First-principles data

Compound  Case  Method  Shortest distance from the molecule's Cl to the surface's Mo [Å]  Shortest distance from the molecule's O to the surface's Mo [Å]  Height of the precursor's Mo relative to the undisturbed layer's topmost non-H atom [Å]  Total Bader charge of the adsorbed molecule [e]
clean (110) facet of Mo  MoOCl4 adsorbed on a full inhibitor layer of acetic acid (bound by AcOH → C2H3O* + O* + ½ H2; 3.9 per nm²), less one molecule per cell,, 1.54 nm² cell  r²SCAN+rVV10  2.48  2.05  -0.2  -1.48